{"compound": "a-InGaZnO (In:Ga:Zn = 1:2:1)", "system": "In atom (bonded to 6 O; 3.93 Å from the defect) at an O vacancy holding two H (charge 0; as two H on metals; the missing O was bonded to 2 In, 1 Ga and 1 Zn; nearest metals Zn at 2.1 Å, In at 2.2 Å, Ga at 2.3 Å, In at 2.4 Å and In at 3.3 Å)", "method": "HSE06 on r²SCAN geometries", "remark": "such values missed their lab check, which had only other elements; a learned potential made the glass; the sign means little, as η is near 1", "¹¹⁵In quadrupolar coupling constant C_Q [MHz]": 236}
{"compound": "amorphous oxide of In and Ga in the atomic ratio 2:1", "system": "In atom (bonded to 5 O; 3.27 Å from the defect) at an O vacancy holding two H (charge 0; as two H on metals; the missing O was bonded to 1 In and 2 Ga; nearest metals Ga at 2.0 Å, Ga at 2.1 Å, In at 2.4 Å, In at 2.9 Å and Ga at 3.6 Å)", "method": "r2SCAN meta-GGA", "remark": "such values missed their lab check, which had only other elements; a learned potential made the glass", "¹¹⁵In quadrupolar coupling constant C_Q [MHz]": 206, "η (EFG)": 0.58}
{"compound": "a-InGaZnO (In:Ga:Zn = 3:1:1)", "system": "In atom (bonded to 5 O; 2.79 Å from the defect) at an O vacancy with one H 2.7 Å away (charge -1; as H on metal; the missing O was bonded to 4 In; the metals nearest to the vacant site are In at 1.9 Å, In at 2.3 Å, In at 2.6 Å, In at 2.7 Å and In at 2.8 Å)", "method": "LAK on r²SCAN geometries", "remark": "such values missed their lab check, which had only other elements; a learned potential made the glass; it may ionize in a larger cell; metals trap two of the electrons, and in HSE06 such forms are almost never as stable as charge +1", "¹¹⁵In quadrupolar coupling constant C_Q [MHz]": -223}
{"compound": "amorphous oxide of In and Zn in the atomic ratio 1:1", "system": "In atom (bonded to 6 O; 3.97 Å from the defect) at an O vacancy (charge 0; the missing O was bonded to 1 In and 3 Zn; nearest metals In at 1.5 Å, Zn at 1.9 Å, Zn at 2.2 Å, Zn at 2.9 Å and Zn at 3.3 Å)", "method": "LAK on r²SCAN geometries", "remark": "such values missed their lab check, which had only other elements; a learned potential made the glass", "¹¹⁵In quadrupolar coupling constant C_Q [MHz]": -27}